SmMoRuSi2 (I-4m2), (116) surface
functional: GGA-PBEsol
vacuum work function: 3.98 eV

Cu8Cd2Fe4Sc2Sb2O21 (P1)
functional: r²SCAN+U
modulus of elasticity in shear: 40 GPa
Young's modulus (Y): 109 GPa

Mn3MoN4 (P63/mmc)
functional: r2SCAN meta-GGA
magnetic moment per atom: 0.00 μ_B/atom

PdTe7O15 (No. 1)
functional: HSE06+D3
D_calc: 6.27 g/cc
signed distance to the hull of all other phases (positive above): 51 meV atom⁻¹